1. As2GaIn (space group P-4m2, tetragonal), on the lattice of InGaP2: DFT (PBE) nearest-neighbor distance averaged over all atoms 2.449 angstrom, ⟨d_NN⟩ (As site, 4-fold coordination) 2.484 angstrom
2. palladium silicide (space group P6_3/mmc, hexagonal), on the lattice of Ni2Si: DFT (r2SCAN) nearest-neighbor distance averaged over all atoms 2.311 angstrom, average distance from the Pd site to its first coordination shell 2.500 angstrom
3. AlGaIn2N4 (space group Pm, monoclinic), +2% uniaxial strain along [010], other dimensions held: DFT (r2SCAN) nearest-neighbor distance averaged over all atoms 1.975 angstrom, min. Al–1NN distance 1.868 angstrom, distance from Al to its farthest first-shell neighbor 2.007 angstrom
4. Sn5Ge5Si6 (space group Cm), +2.25% biaxial strain in the (001) plane, other dimensions held: DFT (PBEsol) nearest-neighbor distance averaged over all atoms 2.513 angstrom, min. Sn–1NN distance 2.589 angstrom, distance from Sn to its farthest first-shell neighbor 2.792 angstrom
5. IrO4W (space group Pmmm, orthorhombic), +1% uniaxial strain along [100], other dimensions held: DFT (PBE) nearest-neighbor distance averaged over all atoms 1.993 angstrom, min. W–1NN distance 1.953 angstrom, distance from W to its farthest first-shell neighbor 2.067 angstrom
6. GeSi3Ti4 (space group Cmmm, orthorhombic), +2.4% shear strain between [010] and [001]: DFT (LDA) nearest-neighbor distance averaged over all atoms 2.587 angstrom, min. Si–1NN distance 2.561 angstrom, distance from Si to its farthest first-shell neighbor 2.856 angstrom
7. Pb5SSe2Te2 (space group R3m, rhombohedral), +2.4% biaxial strain in the (0001) plane, other dimensions held: DFT (PBEsol) nearest-neighbor distance averaged over all atoms 3.113 angstrom, min. Se–1NN distance 3.103 angstrom, distance from Se to its farthest first-shell neighbor 3.120 angstrom
8. Ga5N2P2As (space group R3m), +2% uniaxial strain along [0001], other dimensions held: DFT (PBE) nearest-neighbor distance averaged over all atoms 2.165 angstrom, min. Ga–1NN distance 1.965 angstrom, distance from Ga to its farthest first-shell neighbor 2.512 angstrom
9. CsF6KPt (space group F-43m, cubic), +3% uniaxial strain along [111], other dimensions held: DFT (PBEsol) nearest-neighbor distance averaged over all atoms 2.185 angstrom, min. F–1NN distance 1.951 angstrom, distance from F to its farthest first-shell neighbor 1.953 angstrom
10. CuPt-ordered Ga2PAs (space group R3m), +2% biaxial strain in the (0001) plane, other dimensions held: DFT (PBEsol) nearest-neighbor distance averaged over all atoms 2.405 angstrom, min. Ga–1NN distance 2.370 angstrom, distance from Ga to its farthest first-shell neighbor 2.465 angstrom
11. TaNbN2 (space group P-6), +3% biaxial strain in the (0001) plane, other dimensions held: DFT (PBEsol) nearest-neighbor distance averaged over all atoms 2.112 angstrom, min. N–1NN distance 2.069 angstrom, distance from N to its farthest first-shell neighbor 2.205 angstrom
12. ScTaO4 (space group Pnc2), +1.6% uniaxial strain along [001], other dimensions held: DFT (PBEsol) nearest-neighbor distance averaged over all atoms 1.953 angstrom, min. O–1NN distance 1.915 angstrom, distance from O to its farthest first-shell neighbor 2.172 angstrom
13. Al2SSe3Tl2 (space group P3m1, trigonal), -2.4% uniaxial strain along [1-100], other dimensions held: PBE+D3(BJ) nearest-neighbor distance averaged over all atoms 2.537 angstrom, min. Al–1NN distance 2.452 angstrom, distance from Al to its farthest first-shell neighbor 2.634 angstrom
14. CdSiP2 (space group I-42d), on the lattice of CdSiAs2: DFT (PBEsol) nearest-neighbor distance averaged over all atoms 2.419 angstrom, ⟨d_NN⟩ (P site, 4-fold coordination) 2.498 angstrom
15. BaCaO6Zr2 (space group Imm2, orthorhombic), -2.25% uniaxial strain along [100], other dimensions held: DFT (PBE) nearest-neighbor distance averaged over all atoms 2.175 angstrom, min. O–1NN distance 2.077 angstrom, distance from O to its farthest first-shell neighbor 2.147 angstrom
16. GaAlPAs (space group R3m), +1% biaxial strain in the (11-20) plane, other dimensions held: DFT (PBEsol) nearest-neighbor distance averaged over all atoms 2.401 angstrom, min. Ga–1NN distance 2.381 angstrom, distance from Ga to its farthest first-shell neighbor 2.447 angstrom
17. Al2GaInN4 (space group Cm, monoclinic), +1.6% biaxial strain in the (001) plane, other dimensions held: DFT (PBE) nearest-neighbor distance averaged over all atoms 1.964 angstrom, min. Al–1NN distance 1.902 angstrom, distance from Al to its farthest first-shell neighbor 2.007 angstrom
18. lithium scandate (space group P4_12_12, tetragonal), on the lattice of LiAlO2: DFT (PBEsol) nearest-neighbor distance averaged over all atoms 1.814 angstrom, ⟨d_NN⟩ (Sc site, 4-fold coordination) 1.927 angstrom
19. Cu2InO4Y (space group C2/m, monoclinic), on the lattice of ScCu2InO4: DFT (PBEsol) nearest-neighbor distance averaged over all atoms 1.879 angstrom, ⟨d_NN⟩ (Y site, 6-fold coordination) 2.200 angstrom
20. Pb2SbNbO6 (space group Amm2), +2.4% biaxial strain in the (001) plane, other dimensions held: DFT (PBEsol) nearest-neighbor distance averaged over all atoms 2.073 angstrom, min. Nb–1NN distance 1.838 angstrom, distance from Nb to its farthest first-shell neighbor 1.953 angstrom
21. BrIKRb (space group P4/mmm, tetragonal), +3.6% biaxial strain in the (001) plane, other dimensions held: DFT (PBE) nearest-neighbor distance averaged over all atoms 3.605 angstrom, min. Br–1NN distance 3.605 angstrom, distance from Br to its farthest first-shell neighbor 3.671 angstrom
22. Nb2O6SrTa (space group Amm2, orthorhombic), -3% biaxial strain in the (100) plane, other dimensions held: DFT (LDA) nearest-neighbor distance averaged over all atoms 1.995 angstrom, min. O–1NN distance 1.880 angstrom, distance from O to its farthest first-shell neighbor 2.115 angstrom
23. F5OPb2 (space group C2/m, monoclinic), on the lattice of Sn2OF5: DFT (PBEsol) nearest-neighbor distance averaged over all atoms 2.090 angstrom, average distance from the Pb site to its first coordination shell 2.204 angstrom
24. Ba3O4Sr (space group Pm-3m, cubic), +0.75% shear strain between [110] and [001]: DFT (PBE) nearest-neighbor distance averaged over all atoms 2.752 angstrom, min. O–1NN distance 2.752 angstrom, distance from O to its farthest first-shell neighbor 2.752 angstrom